Calculations on the (111) surface of CdH2 [Fm-3m] (14.6 Å film) with HSE (remark: doubtful: the cells may differ in a second way, such as a distortion that only some of them made, so their differences needn't come from the stated change) yield a workfunction of 4.02 eV.
With MACE-MPA-0 (machine-learned potential), we obtain for a neutral N-on-C antisite defect in CN4Si2 [#41] (28-atom cell, from the pure elements) a defect formation enthalpy ΔH_f of 2.08 eV.
Calculations on a Sn-on-Sb substitution in breithauptite (nickel antimonide) (1 in 16) with GGA-PBEsol yield a substitution energy of -0.14 eV.
With r2SCAN+SOC, we obtain for a Lu-on-Y substitution in cubic Laves phase yttrium dialuminide (1 in 8) a substitution energy of 0.17 eV.